Computed values

HISS run on cubic TeZn, Co(Zn), total spin moment of 3 μB in the 0 charge state and 2 μB in the -1 charge state finished: mass-weighted displacement ΔQ between the charge states (0/-1) = 2.55 amu^½ Å, largest displacement of an atom between the charge states (0/-1) = 0.12 Å
HISS run on alpha-quartz O2Si, Hf(Si)-F(i) associate, μ_tot(q = 0) = 1 μB, μ_tot(q = -1) = 0 μB, q = -1 in a metastable atomic configuration finished: mass-weighted displacement ΔQ between the charge states (0/-1) = 3.63 amu^½ Å, largest displacement of an atom between the charge states (0/-1) = 0.24 Å
HISS run on 4H-CSi, Si(C)-H(i) associate, C(h) site, total magnetization 0 μ_B (q = +1) and 1 μ_B (q = 0), metastable structure at q = +1 (remark: one charge is never the lowest (negative U)) finished: mass-weighted displacement ΔQ between the charge states (+1/0) = 1.78 amu^½ Å, largest displacement of an atom between the charge states (+1/0) = 1.22 Å
HISS run on cubic O3Y2, Sb(Y), at the Y site with 6 O neighbors (average distance 2.28 Å), spin moment 0 μB in the -2 charge state and 1 μB in the -3 charge state (remark: it has rearranged away from the named sites; one charge is never the lowest (negative U)) finished: mass-weighted displacement ΔQ between the charge states (-2/-3) = 8.65 amu^½ Å, largest displacement of an atom between the charge states (-2/-3) = 0.72 Å
HISS run on monoclinic HfO2, Fe(i), total spin moment of 2 μB in the 0 charge state and 1 μB in the -1 charge state finished: mass-weighted displacement ΔQ between the charge states (0/-1) = 2.99 amu^½ Å, largest displacement of an atom between the charge states (0/-1) = 0.21 Å
HSE run on O_i point defect near the interface of a-HfO2 on a-InGaZnO4, 3.8 Å from interface 1 on the amorphous HfO2 side, 3 Hf neighbours at q = +2, 1 Ga, 2 Hf and 1 In neighbours at q = -2 (remark: one site in one model; a metastable level; the defect moves or rebonds away from this site; its depth differs with its charge; this method missed its lab check; includes rebonding) finished: mass-weighted displacement ΔQ between the charge states (-1/-2) = 32.1 amu^½ Å
r²SCAN run on beta-N4Si3 (P63/m, No. 176), V(Si)-H(i) associate, total spin moment of 1 μB in the -2 charge state and 0 μB in the -3 charge state (remark: one charge is never the lowest (negative U)) finished: mass-weighted displacement ΔQ between the charge states (-2/-3) = 1.05 amu^½ Å, largest displacement of an atom between the charge states (-2/-3) = 0.12 Å
r²SCAN run on monoclinic O2Zr, Se(O), O site, CN = 4 (Zr), d_avg = 2.21 Å, M = 0 μB (q = +6), 1 μB (q = +5), metastable at q = +6 (remark: it has rearranged away from the named sites; one charge is never the lowest (negative U); an unsure charge correction) finished: mass-weighted displacement ΔQ between the charge states (+6/+5) = 8.48 amu^½ Å, largest displacement of an atom between the charge states (+6/+5) = 0.70 Å
DD-r²SCAN run on wurtzite GaN (P63mc, No. 186), Fe(Ga)-F(i) associate, μ_tot(q = +1) = 3 μB, μ_tot(q = 0) = 4 μB, q = 0 in a metastable atomic configuration (remark: the same atoms are lower as another defect; may be a broken-symmetry spin state; the pair isn't bound at some charges) finished: mass-weighted displacement ΔQ between the charge states (+1/0) = 2.27 amu^½ Å, largest displacement of an atom between the charge states (+1/0) = 0.31 Å
HISS run on zinc-blende InP, Ta(In), total spin moment of 0 μB in the +2 charge state and 1 μB in the +1 charge state finished: mass-weighted displacement ΔQ between the charge states (+2/+1) = 1.60 amu^½ Å, largest displacement of an atom between the charge states (+2/+1) = 0.05 Å
r²SCAN run on ordered Hf0.5Zr0.5O2 (Pc, No. 7), La(Zr)-V(O) associate, at an O site coordinated by 1 Hf and 2 Zr (mean distance 2.11 Å), magnetic moment 1 μB in charge state -2 and 0 μB in charge state -3 (remark: one charge is never the lowest (negative U)) finished: mass-weighted displacement ΔQ between the charge states (-2/-3) = 2.84 amu^½ Å, largest displacement of an atom between the charge states (-2/-3) = 0.21 Å
r²SCAN run on 2H-AlN, Hf(Al), total spin moment of 0 μB in the +1 charge state and 1 μB in the 0 charge state finished: mass-weighted displacement ΔQ between the charge states (+1/0) = 2.15 amu^½ Å, largest displacement of an atom between the charge states (+1/0) = 0.12 Å
HSE run on interstitial H near the interface of Al2SiO5 on GaN(0001), 2.8 Å into the amorphous Al2SiO5 from interface 2, the N face, (000-1), of GaN against Al2SiO5, bonded to 1 O at charge +1, bonded to 1 Al at charge -1 (remark: one site in one model; a metastable level; this method missed its lab check; includes rebonding) finished: mass-weighted displacement ΔQ between the charge states (0/-1) = 7.0 amu^½ Å
HISS run on hexagonal La2O3 (P-3m1, No. 164), C(La), μ_tot(q = 0) = 1 μB, μ_tot(q = -1) = 0 μB, q = 0 in a metastable atomic configuration (remark: it has rearranged away from the named sites; one charge is never the lowest (negative U)) finished: mass-weighted displacement ΔQ between the charge states (0/-1) = 5.61 amu^½ Å, largest displacement of an atom between the charge states (0/-1) = 0.87 Å
HSE run on V_O near the SiO2/Si(111) interface, d = 2.4 Å from interface 1 into a-SiO2, local coordination 2 × Si (remark: one site in one model; one charge is only metastable; its rebonding leaves an atom further out short of a bond; this method missed its lab check; includes rebonding) finished: mass-weighted displacement ΔQ between the charge states (+2/0) = 19.4 amu^½ Å
HISS run on beta-Ga2O3 (C2/m), Se on O's site, on the O site with 4 Ga neighbours at a mean 2.01 Å, net spin 0 μB at charge +4 and 1 μB at charge +3, in a metastable form at charge +3 (remark: it has rearranged away from the named sites; one charge is never the lowest (negative U); an unsure charge correction) finished: mass-weighted displacement ΔQ between the charge states (+4/+3) = 4.22 amu^½ Å, largest displacement of an atom between the charge states (+4/+3) = 0.37 Å